DFT results

Task: estimate the GGA-PBE result for InGaAsSb in R3m (at 2 GPa).
Answer: change in volume -3.860 %

Task: estimate the GGA-PBEsol result for Lu1 O8 Sc1 Ta2 in P2.
Answer: elastic Debye temperature 411.0 K